Simulation summary

- bulk SnO2 (P42/mnm) in which Mn substitutes for 4.17 mol% of the Sn (dopant density 1.1×10²¹ cm⁻³), neutral dopants arranged periodically, fixed undoped r2SCAN cell, without spin-orbit interaction: HSE06 on r²SCAN geometries (remark: not checked against measurements) share of the conduction band edge on Mn 2.3 %, spin splitting of the conduction band edge (minority minus majority) 0.022 eV